Q: What does HSE06 ΔSCF on r2SCAN+rVV10 geometries give for a surface O atom (bonded to 3 Hf, and to Hf of the adsorbate; 1.1 Å below the adsorbate-free surface's top heavy atom) beside intact adsorbed Hf(OtBu)4 on OH-terminated m-HfO₂(-111) (terminal OH: 2.3 nm⁻², bridging OH: 2.3 nm⁻²) (areal coverage of 0.57 per square nanometer) (remark: its lab check passed, but had no case like this)?
A: The binding energy E_b of the oxygen 1s level with respect to the vacuum level of the surface without adsorbates (calibrated to one measured line) is 535.13 eV and the O 1s BE shift from the substrate signal is -0.06 eV.

Task: estimate the r2SCAN ΔSCF on r2SCAN+rVV10 geometries result for a surface O atom (bonded to 2 Si, and to Hf of the adsorbate; 2.0 Å below the adsorbate-free surface's top heavy atom; one of 2 alike) beside intact adsorbed HfF4 on a-SiO₂ with F coverage of 4.1 nm⁻² (areal coverage of 0.69 per square nanometer) (remark: its lab check passed, but had no case like this; one small patch, and a learned potential made the glass; the surface is metastable, as it has a lower form).
Answer: binding energy E_b of the oxygen 1s level with respect to the vacuum level of the surface without adsorbates (calibrated to one measured line) 539.20 eV, O 1s BE shift from the substrate signal 0.40 eV, initial-state term of ΔE_B(O 1s) relative to the substrate line 0.57 eV and screening component of the substrate-referenced oxygen 1s binding-energy shift -0.17 eV

Q: What does r2SCAN ΔSCF on r2SCAN+rVV10 geometries give for a surface O atom (bonded to H and Zn, and to Zr of the adsorbate; donating an H bond to O; level with the adsorbate-free surface's top heavy atom; one of 2 alike) beside the adsorbed product of the step O-H* + ZrCl4 → O-ZrCl3* + HCl on wurtzite ZnO(10-10) hydroxylated to 3.0 terminal and 3.0 bridging OH plus 3.0 adsorbed H₂O per nm² (areal coverage of 0.75 per square nanometer) (remark: its lab check passed, but had no case like this; the product may have lower forms)?
A: The binding energy E_b of the oxygen 1s level with respect to the vacuum level of the surface without adsorbates (calibrated to one measured line) is 535.93 eV, the O 1s BE shift from the substrate signal is 0.98 eV, the initial-state term of ΔE_B(O 1s) relative to the substrate line is 0.07 eV and the screening component of the substrate-referenced oxygen 1s binding-energy shift is 0.91 eV.